Zr2TaFe8Al (R3m), (0001) surface by RPBE -> ΔE_N (RPBE) -1.19 eV
B32 LiGa, (111) facet by RPBE (remark: relaxed again to a volume 8% larger than its try's) -> ΔE_N (RPBE) 0.80 eV
Hf4SiN3 (P6_3/mmc), (10-10) facet by RPBE -> ΔE_N (RPBE) -1.40 eV
Ba2Cu5Si4 (C2/m), (001) facet by RPBE -> ΔE_N (RPBE) -0.17 eV
CaCu4Ga2 (P42/mnm) by RPBE (remark: −0.14 eV on another face) -> ΔE_N (RPBE) -0.36 eV
Mg17InAl11 (Cm), (110) facet by RPBE -> ΔE_N (RPBE) -0.62 eV
SrInAs (Pnma) by RPBE -> ΔE_N (RPBE) 1.22 eV
K2NaFeO3 (Cmme), (101) facet by RPBE (remark: relaxed again to a volume 9% larger than its try's) -> ΔE_N (RPBE) 1.22 eV
CaGa (Cmcm), (010) facet by RPBE -> ΔE_N (RPBE) -0.38 eV
Ho2PtGa8 (P4/mmm), (113) facet by RPBE -> ΔE_N (RPBE) -0.18 eV
ZrAuZn2 (Fm-3m), (110) facet by RPBE -> ΔE_N (RPBE) -2.07 eV
Fe3Co (P4/mmm), (100) facet by RPBE -> ΔE_N (RPBE) -0.82 eV
Nb2InC MAX phase (P63/mmc), (0001) surface by RPBE -> ΔE_N (RPBE) -2.26 eV
ErCoC2 (Amm2), (100) facet by RPBE -> ΔE_N (RPBE) 0.07 eV
Pt4Cd3In (I4/mmm), (114) facet by RPBE -> ΔE_N (RPBE) 1.66 eV
Er2FeGa8 (P4/mmm), (001) surface by RPBE -> ΔE_N (RPBE) -0.35 eV
Sc2InS (P63/mmc), (10-10) surface by RPBE -> ΔE_N (RPBE) -1.17 eV
Ni8Si2P (C2/m), (40-1) facet by RPBE -> ΔE_N (RPBE) -0.20 eV
ZrNi2B2 (I4/mmm), (103) surface, slab: large by RPBE -> ΔE_N (RPBE) -1.76 eV
Zr2IrGa8 (P4/mmm), (113) facet by RPBE -> ΔE_N (RPBE) 0.01 eV
MnRu4Ga3 (I4/mmm), (114) surface by RPBE -> ΔE_N (RPBE) -0.80 eV
FeCo5 (P-3m1), (01-12) facet by RPBE -> ΔE_N (RPBE) -0.46 eV
Sc2Co12P7 (P-6), (12-31) facet by RPBE -> ΔE_N (RPBE) -0.46 eV
Zr2InN (P6_3/mmc), (10-10) facet by RPBE -> ΔE_N (RPBE) -1.08 eV